DFT results

Q: What does r2SCAN on r2SCAN+rVV10 geometries give for a surface Ga atom (bonded to 3 N, and to Cl of the adsorbate; level with the adsorbate-free surface's top heavy atom) beside reacted MoO2Cl2 (split into ClMoO2 (on Ga and N) and Cl (on Ga)) on bare GaN(10-10) (coverage 1.01 per nm²) (remark: other products may be lower)?
A: The ground-state Bader charge of Ga is 1.63 e and the net Bader charge of the core-ionized gallium atom, core-hole charge included is 1.94 e.

Task: estimate the r2SCAN result for Mg on Zn's site next to interstitial H in InGaZnO4 [P2/m] (Ga and Zn ordered in rows, charge +1).
Answer: atoms-in-molecules (AIM) charge of one gallium atom 3.9 Å from the defect's center 1.92 e, atoms-in-molecules (AIM) charge of one zinc atom 3.9 Å from the defect's center 1.32 e, atoms-in-molecules (AIM) charge of one zinc atom 4.2 Å from the defect's center 1.33 e, atoms-in-molecules (AIM) charge of one gallium atom 4.2 Å from the defect's center 1.93 e and atoms-in-molecules (AIM) charge of one oxygen atom 5.1 Å from the defect's center -1.31 e

Q: What does r2SCAN give for C replacing O complexed with a H interstitial in monoclinic Ga2O3 (charge state -1, at the O site coordinated by 3 Ga at 1.84–1.94 Å)?
A: The atoms-in-molecules (AIM) charge of one gallium atom 3.1 Å from the defect's center is 1.99 e, the atoms-in-molecules (AIM) charge of one oxygen atom 3.2 Å from the defect's center is -1.30 e, the atoms-in-molecules (AIM) charge of one oxygen atom 3.3 Å from the defect's center is -1.30 e, the atoms-in-molecules (AIM) charge of one oxygen atom 3.4 Å from the defect's center is -1.30 e and the average partial charge from Bader analysis of 2 oxygen atoms 3.5 Å away from the defect center is -1.30 e.

Q: What does r2SCAN give for Ge on As's site in zinc-blende GaAs [F-43m] (charge -1)?
A: The average partial charge from Bader analysis of 4 gallium atoms 2.4 Å away from the defect center is 0.55 e and the average partial charge from Bader analysis of 11 arsenic atoms 4.0 Å away from the defect center is -0.67 e.